Calculated properties

| compound | case | functional | formation energy [eV] |
|---|---|---|---|
| B1 YTe | neutral vacancy on the Te sublattice (VTe), Te-rich | r2SCAN+rVV10 | 3.31 |